Crystal & Space group & Case & Functional & Result \\
\hline
AsHfPV & Imm2, no. 44 & - & PET-OMat-S (machine-learned potential) & lowest optical phonon at the zone centre (negative if imaginary) 136.6 cm⁻¹ \\
AgMn$_3$Zn$_2$ & Cmmm, no. 65 & - & MACE-MPA-0 (machine-learned potential) & energy of formation 0.13 eV per atom \\
Co$_2$GeNi$_2$Si & P$\bar{6}$m2, no. 187 & on the lattice of Ir2Ni2GeSi & PBE & calculated band gap 0.00 eV \\
ClPZn$_2$ & P3m1, no. 156 & +1% biaxial strain in the (0001) plane & PBE+D3(BJ) & volume 22.5 Å³ per atom \\